Simulation summary

WC predicts that SrLaPd2Sb2 (P-3m1) has a calculated VBM–CBM gap of 0.00 eV. HSE predicts that Rb2CuBi (Cmcm, No. 63) has a calculated VBM–CBM gap of 1.14 eV. r²SCAN predicts that TaSnPtS6 (Cm) has a calculated VBM–CBM gap of 0.00 eV. HISS gives KNS3 (R3m, No. 160) a calculated VBM–CBM gap of 0.59 eV.